DFT results

1. 2H-CuAlO2 (P63/mmc), Rh substituting for Cu, 12.5% Rh: HISS (remark: doubtful) computed largest energy gap near the Fermi level 1.416 eV
2. orthorhombic PbRb2Te2 (Ibam), point defect V_Pb^×, 30-atom supercell: r²SCAN+rVV10 total spin magnetic moment of the cell 1.999 μB, largest single-site spin moment (m_max) 0.158 μB
3. monoclinic MoB (molybdenum monoboride) (C2/c), point defect Mg_Mo, 1/14 substitution: r²SCAN+SOC average DOS within approximately ±0.4 eV of the Fermi level 0.394 states/eV per atom
4. trigonal Cu7Ni2 (P-31m), point defect V_Cu^× (next to 10 Cu and 2 Ni), 27-atom supercell: HISS average DOS within approximately ±0.4 eV of the Fermi level 0.292 states/eV per atom
5. In4Al4P3As5 (Cm), neutral In vacancy (site 4 of 4), 32-atom cell: r2SCAN average outward relaxation of the first-neighbor shell around the defect -0.117 Å, maximum displacement of a host atom from its unrelaxed position 0.364 Å
6. tetragonal AlZn3Cu4Ca2 (P-4m2): r2SCAN a 3.988 Å, cell parameter along the c axis 10.86 Å
7. Ni4MnGe, (100) film, thickness t ≈ 11 Å (ordered-cell indices), Au substitution at the outermost Ni sites: HSE06 net magnetic moment μ 0.85 μB/atom
8. Al2SbAs (Cmmm): sX-LDA computed E_g 1.24 eV
9. monoclinic La4B2N5 (C2/m), point defect V_B^×, 33-atom supercell: PBEsol maximum displacement of a host atom from its unrelaxed position 0.399 Å
10. Hf2TaSe6 (C2/m), sheet, 1 layer: r²SCAN+SOC average DOS within approximately ±0.2 eV of the Fermi level 0.319 states/eV per atom
11. tetragonal Os2YSi2 (I4/mmm): r2SCAN computed E_g 0.00 eV
12. orthorhombic GaNi9Sr2 (Cmmm), point defect Sn_Ga, 1/4 substitution: vdW-DF2 average DOS within approximately ±0.4 eV of the Fermi level 1.252 states/eV per atom, spin polarization near the Fermi level -13.26 %, total spin magnetic moment of the cell 4.609 μB, largest single-site spin moment (m_max) 0.262 μB
13. Ti6O (P-31c), Se substituting for O, 1 in 6: r²SCAN+D3(BJ) substitutional energy 5.50 eV
14. tetragonal Zn2Pd9Hf (P4/mmm): r²SCAN+rVV10 average DOS within approximately ±0.4 eV of the Fermi level 0.751 states/eV per atom
15. L10 FePt (P4/mmm), Ga substituting for Fe, 1 in 16: r2SCAN average DOS within approximately ±0.4 eV of the Fermi level 0.582 states/eV per atom, spin polarization near the Fermi level -54.52 %, largest single-site spin moment (m_max) 3.325 μB
16. orthorhombic Ga4PdPt3Ba2 (C222), point defect V_Ga^× (site 2 of 3), 30-atom supercell: r2SCAN average DOS within approximately ±0.4 eV of the Fermi level 0.477 states/eV per atom